Simulation summary

Q: What does PBE0-D4//rev-vdW-DF2 give for solid Zr(C5Me5)(iPr-famd)Cl2 (molecular crystal, space group P212121, 4 formula units per primitive cell, an ordered model of a disordered crystal) (remark: the same calculation in rev-vdW-DF2 missed its lab check on differences between like compounds)?
A: The energy of sublimation in the static-lattice approximation is 113.9 kJ/mol, the sublimation enthalpy at 298 K, estimated as the static lattice energy magnitude minus 2RT is 108.9 kJ/mol and the ΔE_disp (D4 part of the static sublimation energy) is 112.7 kJ/mol.

Q: What does PBE0-D4//rev-vdW-DF2 give for the sublimation Zn2(C8H18NO)2(Et)2(s) → Zn2(C8H18NO)2(Et)2(g) (C8H18NO has SMILES CC(CC(C)(C)[O-])N(C)C) (molecular solid crystallizing in P-1, primitive cell containing 1 formula unit) (remark: the same calculation in rev-vdW-DF2 missed its lab check on differences between like compounds)?
A: The energy of sublimation in the static-lattice approximation is 117.6 kJ/mol, the molar enthalpy of sublimation at T = 298 K is 114.1 kJ/mol and the ΔE_disp (D4 part of the static sublimation energy) is 131.1 kJ/mol.

Task: estimate the r2SCAN-D4//rev-vdW-DF2 result for solid Co(C5Me5)(cod) (molecular crystal, space group P21/c, Z = 4 in the primitive cell) (remark: the same calculation in rev-vdW-DF2 missed its lab check on differences between like compounds).
Answer: energy of sublimation in the static-lattice approximation 99.0 kJ/mol, sublimation enthalpy at 298 K, estimated as the static lattice energy magnitude minus 2RT 94.1 kJ/mol and ΔE_disp (D4 part of the static sublimation energy) 68.8 kJ/mol

Q: What does r2SCAN-D4//rev-vdW-DF2 give for the sublimation Al2(mmp)2Cl4(s) → Al2(mmp)2Cl4(g) (molecular crystal, space group P21/c, 2 formula units per primitive cell, hypothetical packing copied from the Ga analogue) (remark: the same calculation in rev-vdW-DF2 missed its lab check on differences between like compounds)?
A: The energy of sublimation in the static-lattice approximation is 136.3 kJ/mol, the sublimation enthalpy at 298 K, estimated as the static lattice energy magnitude minus 2RT is 131.3 kJ/mol and the ΔE_disp (D4 part of the static sublimation energy) is 72.5 kJ/mol.

Task: estimate the r2SCAN-D4//rev-vdW-DF2 result for the sublimation Al2(C7H17N2O)2(Me)4(s) → Al2(C7H17N2O)2(Me)4(g) (C7H17N2O has SMILES CN(C)CC([O-])CN(C)C) (molecular crystal, space group P-1, 1 formula unit per primitive cell, hypothetical packing copied from the In analogue, an ordered model of a disordered crystal) (remark: the same calculation in rev-vdW-DF2 missed its lab check on differences between like compounds).
Answer: energy of sublimation in the static-lattice approximation 115.4 kJ/mol, sublimation enthalpy at 298 K, estimated as the static lattice energy magnitude minus 2RT 110.4 kJ/mol and ΔE_disp (D4 part of the static sublimation energy) 89.2 kJ/mol

Task: estimate the r2SCAN+rVV10//rev-vdW-DF2 result for solid C7H12Cl3N3Si (SMILES Cl[Si-]1(Cl)(Cl)N2CCC[N+]3=C2N1CCC3) (molecular crystal, space group P21/c, Z = 4 in the primitive cell) (remark: the same calculation in rev-vdW-DF2 missed its lab check on differences between like compounds).
Answer: energy of sublimation in the static-lattice approximation 138.0 kJ/mol and sublimation enthalpy at 298 K, estimated as the static lattice energy magnitude minus 2RT 133.0 kJ/mol

Task: estimate the r2SCAN-D4//rev-vdW-DF2 result for the process 1/4 Rh4F20 (solid) → RhF5 (gas) (molecular crystal, space group P21/c, Z = 2 in the primitive cell) (remark: the same calculation in rev-vdW-DF2 missed its lab check on differences between like compounds; a free molecule has an imaginary mode; a free molecule's electronic state is unsure).
Answer: energy of sublimation in the static-lattice approximation 169.3 kJ/mol and molar enthalpy of sublimation at T = 298 K 163.1 kJ/mol

Q: What does r2SCAN-D4//rev-vdW-DF2 give for Fe(PH3)(CO)4 (solid) (molecular crystal, space group Cc, 2 formula units per primitive cell) (remark: the same calculation in rev-vdW-DF2 missed its lab check on differences between like compounds)?
A: The energy of sublimation in the static-lattice approximation is 80.5 kJ/mol, the molar enthalpy of sublimation at T = 298 K is 74.3 kJ/mol and the ΔE_disp (D4 part of the static sublimation energy) is 42.1 kJ/mol.

Task: estimate the PBE0-D4//rev-vdW-DF2 result for solid Ru(C7H4BrO2)(acac)2 (C7H4BrO2 has SMILES O=c1ccc(Br)ccc1[O-]) (crystallizing as discrete molecules in P21, with Z = 2 for the primitive cell) (remark: the same calculation in rev-vdW-DF2 missed its lab check on differences between like compounds).
Answer: energy of sublimation in the static-lattice approximation 158.5 kJ/mol, sublimation enthalpy at 298 K, estimated as the static lattice energy magnitude minus 2RT 153.5 kJ/mol and ΔE_disp (D4 part of the static sublimation energy) 160.6 kJ/mol

Task: estimate the r2SCAN-D4//rev-vdW-DF2 result for solid Cu(C7H11N2)(C6H12) (C7H11N2 has SMILES CC([NH-])=CC1=NCCC1, C6H12 has SMILES C=CC(C)(C)C) (crystallizing as discrete molecules in P212121, with Z = 4 for the primitive cell) (remark: the same calculation in rev-vdW-DF2 missed its lab check on differences between like compounds).
Answer: energy of sublimation in the static-lattice approximation 105.4 kJ/mol, sublimation enthalpy at 298 K, estimated as the static lattice energy magnitude minus 2RT 100.5 kJ/mol and ΔE_disp (D4 part of the static sublimation energy) 68.7 kJ/mol

Task: estimate the r2SCAN+rVV10//rev-vdW-DF2 result for BiBr3 (solid) (molecular crystal, space group P21/c, Z = 4 in the primitive cell) (remark: the same calculation in rev-vdW-DF2 missed its lab check on differences between like compounds; the crystal's bond lengths may be wrong, to judge by measurements; the molecule's bonding changes as it leaves the crystal).
Answer: energy of sublimation in the static-lattice approximation 129.3 kJ/mol and molar enthalpy of sublimation at T = 298 K 124.4 kJ/mol

Task: estimate the r2SCAN-D4//rev-vdW-DF2 result for solid Mo(C2HF2N)(CO)5 (C2HF2N has SMILES [C-]#[N+]C(F)F) (molecular crystal, space group P-1, 2 formula units per primitive cell, hypothetical packing copied from the Cr analogue) (remark: the same calculation in rev-vdW-DF2 missed its lab check on differences between like compounds).
Answer: energy of sublimation in the static-lattice approximation 92.2 kJ/mol, molar enthalpy of sublimation at T = 298 K 86.4 kJ/mol and ΔE_disp (D4 part of the static sublimation energy) 49.3 kJ/mol